{"compound": "trigonal Al10MoNb", "space_group": "P312", "method": "GGA-PBEsol", "DOS within ~0.4 eV of E_F [states/eV per atom]": 0.428, "Voigt–Reuss–Hill shear modulus [GPa]": 87.00, "VRH Young's modulus [GPa]": 210.1, "second-order elastic constant C11 [GPa]": 219.4, "second-order elastic constant C12 [GPa]": 65.72, "second-order elastic constant C13 [GPa]": 62.60}
{"compound": "orthorhombic N3Sc2Zr", "space_group": "Immm", "system": "uniaxially strained by -0.5% along [010]", "method": "SevenNet-l3i5 (machine-learned potential)", "average volume per atom [Å³/atom]": 11.7}
{"compound": "tetragonal NbNi2Zn", "space_group": "P4/mmm", "method": "GGA-PBEsol", "directionally averaged resistivity–mean free path product [10⁻¹⁶ Ω m²]": 9.049, "basal-plane resistivity scaling figure of merit (ρ_0λ) [10⁻¹⁶ Ω m²]": 7.881, "c-axis resistivity–mean free path product [10⁻¹⁶ Ω m²]": 12.86, "VRH Poisson's ratio": 0.323, "longitudinal sound speed in the polycrystalline material [km/s]": 5.662, "transverse acoustic velocity v_T in polycrystalline form [km/s]": 2.897}
{"compound": "tetragonal Ir3Ru", "space_group": "P4/mmm", "method": "r²SCAN", "calculated bandgap [eV]": 0.00}
{"compound": "InAl2GaP2Sb2", "space_group": "Pm", "method": "r²SCAN", "formation energy from the elements [eV atom⁻¹]": -0.37}
{"compound": "tetragonal AgAl3As2Te2", "space_group": "P-4m2", "method": "DSH", "calculated bandgap [eV]": 1.80}
{"compound": "Mo2Ru2CN", "space_group": "Imm2", "method": "r²SCAN", "formation energy from the elements [eV atom⁻¹]": 0.10}
{"compound": "tetragonal I5In4Rb", "space_group": "I4/m", "method": "GGA-PBEsol", "second-order elastic constant C13 [GPa]": 3.34, "second-order elastic constant C33 [GPa]": 42.27, "second-order elastic constant C44 [GPa]": 1.89, "VRH Poisson's ratio": 0.335}
{"compound": "NiAuCu2", "space_group": "R3m", "method": "PET-OMat-S (machine-learned potential)", "average volume per atom [Å³/atom]": 13.3}
{"compound": "tetragonal HfMgZn", "space_group": "P4/nmm", "method": "HISS", "calculated bandgap [eV]": 0.00}
{"compound": "rhombohedral F6Li2MoNa", "space_group": "R-3", "system": "uniaxially strained by -3% along [0001]", "method": "MACE-MPA-0 (machine-learned potential)", "min. optical phonon freq. at Γ (imag. as negative) [cm^-1]": 107.7}
{"compound": "tetragonal AsCuN2", "space_group": "I-42d", "method": "GAM", "remark": "without LO-TO splitting", "highest phonon wavenumber at q = 0 (without LO–TO splitting) [cm^-1]": 769}
{"compound": "NbRhGe", "space_group": "F-43m", "method": "MACE-MPA-0 (machine-learned potential)", "Voigt–Reuss–Hill shear modulus [GPa]": 62.18, "VRH Young's modulus [GPa]": 168.8, "second-order elastic constant C11 [GPa]": 260.9, "second-order elastic constant C12 [GPa]": 165.8, "second-order elastic constant C44 [GPa]": 74.46, "VRH Poisson's ratio": 0.357}
{"compound": "tetragonal CaCo2Zr", "space_group": "P4/mmm", "method": "HSE12", "remark": "doubtful", "average volume per atom [Å³/atom]": 20.0}
{"compound": "hexagonal sodium indate", "space_group": "P63/mmc", "system": "lattice fixed to that of NaYO2", "method": "r²SCAN", "min. optical phonon freq. at Γ (imag. as negative) [cm^-1]": 26.24, "orientationally averaged electronic relative permittivity ε_r,∞": 3.781, "directionally averaged long-wavelength refractive index": 1.944}
{"compound": "tetragonal CdP2Pb", "space_group": "I-42d", "method": "PET-OMat-S (machine-learned potential)", "K_0 [GPa]": 48}
{"compound": "monoclinic AsCaN", "space_group": "P21/m", "method": "r²SCAN", "min. optical phonon freq. at Γ (imag. as negative) [cm^-1]": 86.53}
{"compound": "orthorhombic calcium peroxide", "space_group": "Pna21", "system": "-3% (001) biaxial strain", "method": "PET-OMat-S+D3(BJ) (machine-learned potential)", "average volume per atom [Å³/atom]": 12.1}
{"compound": "trigonal diniobium carbide", "space_group": "P-3m1", "system": "-3.6% strain along [0001], no Poisson relaxation", "method": "r²SCAN", "min. optical phonon freq. at Γ (imag. as negative) [cm^-1]": 158.6}
{"compound": "monoclinic CsF6Ge2Rb", "space_group": "Pm", "method": "PET-MAD-S 1.6 (machine-learned potential)", "K_0 [GPa]": 16}
{"compound": "hexagonal AuCu4Zr", "space_group": "P6/mmm", "method": "GGA-PBEsol", "K_0 [GPa]": 153}
{"compound": "tetragonal GaKMg2S4", "space_group": "I-42m", "method": "r²SCAN", "average volume per atom [Å³/atom]": 23.2}
{"compound": "LaZnSi", "space_group": "I-4m2", "system": "on the lattice of LaAuSi", "method": "GGA-PBEsol", "remark": "doubtful", "c-axis resistivity–mean free path product [10⁻¹⁶ Ω m²]": 19.16}
{"compound": "FeSi-type RuSi", "space_group": "P213", "system": "-1% biaxial strain in the (111) plane", "method": "r²SCAN", "min. optical phonon freq. at Γ (imag. as negative) [cm^-1]": 166.7}
{"compound": "WCu", "space_group": "P4/mmm", "method": "HSE", "DOS within ~0.2 eV of E_F [states/eV per atom]": 0.619, "average v_F [10⁵ m/s]": 5.912}
{"compound": "InAl4N5", "space_group": "R3m", "method": "r²SCAN", "average volume per atom [Å³/atom]": 11.4}
{"compound": "tetragonal HfPdSc2", "space_group": "P4/mmm", "method": "optB88-vdW", "average volume per atom [Å³/atom]": 20.2}
{"compound": "tetragonal Br4Cl2TeTl2", "space_group": "I4/m", "method": "GGA-PBEsol", "formation energy from the elements [eV atom⁻¹]": -0.76}
{"compound": "rhombohedral NaO6PbScTi", "space_group": "R3", "method": "MACE-MPA-0 (machine-learned potential)", "K_0 [GPa]": 127}
{"compound": "trigonal Br6CaLaNa", "space_group": "P3", "method": "HISS", "min. optical phonon freq. at Γ (imag. as negative) [cm^-1]": 50.92}
{"compound": "monoclinic CdGa3In2Sr2Zn2", "space_group": "C2", "method": "r²SCAN", "DOS within ~0.4 eV of E_F [states/eV per atom]": 0.318, "highest zone-center phonon frequency of the computed cell [cm^-1]": 220.3, "formation energy referenced to the Imm2 phases of SrZnInGa2 and SrZnInCd2 [meV/atom]": 14.82}
{"compound": "orthorhombic CMoTi", "space_group": "Pmn21", "method": "GGA-PBEsol", "remark": "doubtful", "electron-phonon resistivity at 300 K [μΩ·cm]": 40.1}